Within DFT-HSE06, Mo on the Si site (Mo_{Si}) in 3C-silicon carbide is found to have a distance from the Mo atom to its nearest neighbour, C (charge +2) of 1.94 Å, a displacement of the Mo atom from the lattice site (charge +2) of 0.01 Å, a distance from the Mo atom to its nearest neighbour, C (charge +1) of 1.98 Å, a displacement of the Mo atom from the lattice site (charge +1) of 0.00 Å, a distance from the Mo atom to its nearest neighbour, C (charge 0) of 2.01 Å and a displacement of the Mo atom from the lattice site (charge 0) of 0.01 Å.